Calculated properties

| formula | space group | case | theory | remark | result |
|---|---|---|---|---|---|
| (101) surface of α-cristobalite SiO2 with 4.9 Q³ silanols/nm² | - | band of the scissor of NH2 bonded to Hf (one mode per cell) at the reacting site after the step O-HfI3* + NH3 → O-HfI2(NH2)* + HI (earlier: HfI4 binds at O-H and loses I as HI), 1.6 nm² cell | rev-vdW-DF2 | such values missed their lab check in r2SCAN+rVV10; the product may have lower forms | harmonic wavenumber 1487 cm-1 |
| hydroxylated m-HfO2(-111) (2.3 terminal OH and 2.3 μ-OH per nm²) | - | band of the skeletal bend at CH bonded to two C and Hf (the lower in wavenumber of 2 such; 4 modes per cell) at the reacting site after the step O-H* + HfCp2Cl2 → O-Hf(C5H5)2Cl* + HCl, 1.3 nm² cell | PBEsol | such values missed their lab check in r2SCAN+rVV10; the product may have lower forms | harmonic wavenumber (intensity-weighted mean) 606 cm-1 |
| NH2/NH-terminated β-Si3N4(0001) (6.0 NH2 nm⁻², 6.0 NH nm⁻²) | - | band of the Si-N stretch of NH2 bonded to Si (mixed with the motion of the slab's own bonds; 7 modes per cell) at the reacting site before the step N-H* + MoCl5 → N-MoCl4* + HCl, 1.5 nm² cell | rev-vdW-DF2 | such values missed their lab check in r2SCAN+rVV10 | harmonic wavenumber (intensity-weighted mean) 809 cm-1 |
| wurtzite GaN | P6_3mc, no. 186 | N-Al pair (N_i–Al_Ga), charge +2, C1 symmetry, local vibrational mode: the 5th highest of 8, in a phonon gap | r2SCAN | its lab check passed, but had no case like this | harmonic wavenumber 469 cm-1; harmonic wavenumber (¹⁵N in place of ¹⁴N at the defect's N) 466 cm-1 |
| pristine Si(001)(2×1) | - | band of the symmetric Si-Cl stretch of Cl bonded to Si (mixed with the Ge-Si stretch of Si bonded to three Cl and Ge; the higher in wavenumber of 2 such; one mode per cell) at the reacting site after the step SiHCl3(g) → SiCl3* + H* (at the two atoms of one dimer (bare Si and bare Ge)), 2.4 nm² cell | r2SCAN+rVV10 | the product may have lower forms | harmonic wavenumber 511 cm-1; harmonic wavenumber with D in place of H 511 cm-1 |